[r²SCAN] Ac (space group Fm-3m): L* = 80, color coordinate a* = 4, CIELAB b* (+ yellow, − blue) = -4, CIELAB chroma = 6
[r²SCAN] ScHfBi (space group I4/mmm, No. 139): L* = 68, color coordinate a* = 10, CIELAB b* (+ yellow, − blue) = -5, CIELAB chroma = 11
[r²SCAN] Sc₄AuAsTe₂ (space group P2/m, No. 10): L* = 65, color coordinate a* = -1, CIELAB b* (+ yellow, − blue) = -3, CIELAB chroma = 3
[r²SCAN] Pd₇SbAs₂ (space group I4/mmm, No. 139): L* = 78, color coordinate a* = 2, CIELAB b* (+ yellow, − blue) = 10, CIELAB chroma = 10